Calculated properties

LiBi3O4Br2 in Amm2 by HSE06 → calculated least direct gap 4.00 eV, calculated band gap with spin-orbit coupling 2.81 eV, calculated least direct gap with spin-orbit coupling 3.41 eV
AuBiNa2Cl6 in P1 by HSE06 → calculated least direct gap 4.40 eV, calculated band gap with spin-orbit coupling 3.22 eV, calculated least direct gap with spin-orbit coupling 3.30 eV
C4H2Cl2O3 in P-1 by HSE06 → calculated least direct gap 4.67 eV, calculated band gap with spin-orbit coupling 4.65 eV
CoK2Br2F2 in C2/m by HSE06 → calculated least direct gap 4.69 eV
BiLaF6 in Amm2 by HSE06 → calculated least direct gap 6.69 eV, calculated band gap with spin-orbit coupling 5.56 eV, calculated least direct gap with spin-orbit coupling 5.59 eV
NpAgRbS3 in Cmcm by HSE06 → calculated least direct gap 2.02 eV
KTl2TaSe4 in I-42m by HSE06 → calculated least direct gap 2.89 eV, calculated band gap with spin-orbit coupling 2.48 eV, calculated least direct gap with spin-orbit coupling 2.65 eV
Cs2Li4BiAs in Pmm2 by HSE06 → calculated least direct gap 0.93 eV, calculated band gap with spin-orbit coupling 0.75 eV, calculated least direct gap with spin-orbit coupling 0.75 eV
CsTe4 in P2_1/c by HSE06 → calculated least direct gap 0.90 eV, calculated band gap with spin-orbit coupling 0.77 eV, calculated least direct gap with spin-orbit coupling 0.77 eV
lead(IV) sulfide in Pnnm by HSE06 → calculated least direct gap 1.62 eV, calculated band gap with spin-orbit coupling 0.89 eV, calculated least direct gap with spin-orbit coupling 1.22 eV
Be2V2O7 in C2/c by HSE06 → calculated least direct gap 4.44 eV, calculated band gap with spin-orbit coupling 4.39 eV
CoCu2LaBa2O7 in Pmmm by HSE06 → calculated least direct gap 1.73 eV